DFT results

At the DFT-LDA level, Co2TiGe(110) surface (Fm-3m, no. 225) (8.2 Å film) shows a density of electronic states g(E) within roughly 0.2 eV on either side of the Fermi level of 0.864 states/eV per atom and a highest spin moment of any atom of 0.001 Bohr magnetons. At the WC level, Pt2SrGe(10-10) surface (P63/mmc, no. 194) (3.8 Å film) (remark: doubtful) shows a density of electronic states g(E) within roughly 0.2 eV on either side of the Fermi level of 1.026 states/eV per atom. According to hybrid DFT (HSE06), Al4Co3Mn (P4/mmm, no. 123) has a density of electronic states g(E) within roughly 0.2 eV on either side of the Fermi level of 0.203 states/eV per atom, a spin polarization around the Fermi energy of -4.93 % and a highest spin moment of any atom of 3.291 Bohr magnetons. At the r²SCAN+D3(BJ) level, Al3IrHf3Si2 (P-62m, no. 189) shows a density of electronic states g(E) within roughly 0.2 eV on either side of the Fermi level of 0.522 states/eV per atom. At the DFT (PBEsol) level, La2NiAl4Ge2 (I4/mmm) shows a density of electronic states g(E) within roughly 0.2 eV on either side of the Fermi level of 0.512 states/eV per atom, a Hill-averaged shear modulus GH of 56.83 GPa, a Young's modulus (Voigt–Reuss–Hill average) of 139.2 GPa, an elastic stiffness constant C11 of 155.2 GPa, an elastic stiffness constant C12 of 52.32 GPa and an elastic stiffness constant C13 of 37.98 GPa. According to hybrid DFT (HSE06), the (10-10) surface of Y4PdAg2Ga (R-3m) (5.8 Å film) has a density of electronic states g(E) within roughly 0.2 eV on either side of the Fermi level of 0.700 states/eV per atom. At the DFT (PBEsol) level, the (10-10) surface of Nb2CoAl3 (P63/mmc) (13.3 Å film) shows a density of electronic states g(E) within roughly 0.2 eV on either side of the Fermi level of 0.638 states/eV per atom. According to r²SCAN+SOC, ordered YGa0.2Al0.8(110) surface (P4/mmm, no. 123) (10.1 Å film) has a density of electronic states g(E) within roughly 0.2 eV on either side of the Fermi level of 0.553 states/eV per atom. According to BLYP, Zn4CuAu2(0001) surface (R-3m, no. 166) (20.4 Å film) has a density of electronic states g(E) within roughly 0.2 eV on either side of the Fermi level of 0.262 states/eV per atom. According to DFT (PBEsol), the (001) surface of ScNiP (Pnma) (3.5 Å film) has a density of electronic states g(E) within roughly 0.2 eV on either side of the Fermi level of 0.774 states/eV per atom. According to hybrid DFT (HSE06), AlScGe(100) surface (C2/m, no. 12) (8.2 Å film) has a density of electronic states g(E) within roughly 0.2 eV on either side of the Fermi level of 0.344 states/eV per atom. According to DFT (r2SCAN), Nb2CSi(11-20) surface (P63/mmc, no. 194) (8.0 Å film) has a density of electronic states g(E) within roughly 0.2 eV on either side of the Fermi level of 0.449 states/eV per atom. According to DFT (r2SCAN), AlTi2HfN(110) surface (Cmcm, no. 63) (6.0 Å film) has a density of electronic states g(E) within roughly 0.2 eV on either side of the Fermi level of 1.042 states/eV per atom. At the DFT (PBEsol) level, CoRuHfSc(110) surface (P4mm, no. 99) (6.7 Å film) shows a density of electronic states g(E) within roughly 0.2 eV on either side of the Fermi level of 0.974 states/eV per atom and a highest spin moment of any atom of 0.000 Bohr magnetons. According to GAM, a two-dimensional structure of Zr2HfSe2Te4 (Cm, no. 8) (1 layer) has a density of electronic states g(E) within roughly 0.2 eV on either side of the Fermi level of 0.240 states/eV per atom. According to WC, ordered Ta0.2Nb0.8Mn(101) surface (P4/mmm, no. 123) (8.9 Å film) has a density of electronic states g(E) within roughly 0.2 eV on either side of the Fermi level of 0.893 states/eV per atom. According to DFT-LDA, the (100) surface of CaZrP (P4/nmm) (18.5 Å film) has a density of electronic states g(E) within roughly 0.2 eV on either side of the Fermi level of 0.561 states/eV per atom. According to hybrid DFT (HSE06), a (100) surface slab of Co2ZrP2 (about 7 Å thick (on the ordered crystal's own axes)) has a density of electronic states g(E) within roughly 0.2 eV on either side of the Fermi level of 0.299 states/eV per atom, a spin polarization around the Fermi energy of -6.47 % and a highest spin moment of any atom of 1.286 Bohr magnetons. At the N12 level, AlCrTaC (P-6m2, no. 187) shows a density of electronic states g(E) within roughly 0.2 eV on either side of the Fermi level of 0.634 states/eV per atom, a spin polarization around the Fermi energy of 20.28 % and a highest spin moment of any atom of 0.450 Bohr magnetons. At the HSE03 level, Ag2H2F5(010) surface (Immm, no. 71) (7.2 Å film) shows a density of electronic states g(E) within roughly 0.2 eV on either side of the Fermi level of 0.314 states/eV per atom. At the MS-B86bl level, PtMnGe(11-20) surface (P-6m2, no. 187) (8.5 Å film) shows a density of electronic states g(E) within roughly 0.2 eV on either side of the Fermi level of 0.562 states/eV per atom, a spin polarization around the Fermi energy of -14.91 % and a highest spin moment of any atom of 3.938 Bohr magnetons. According to DFT (PBEsol), HfBe2(11-20) surface (P6/mmm, no. 191) (7.5 Å film) has a density of electronic states g(E) within roughly 0.2 eV on either side of the Fermi level of 0.991 states/eV per atom. At the HSE12 level, the (010) surface of HfPd6Zn5 (Cmmm) (18.1 Å film) shows a density of electronic states g(E) within roughly 0.2 eV on either side of the Fermi level of 0.314 states/eV per atom. According to MS1, a sheet of NbMoS2Se2 (C2/m) (2 layers) has a density of electronic states g(E) within roughly 0.2 eV on either side of the Fermi level of 0.480 states/eV per atom.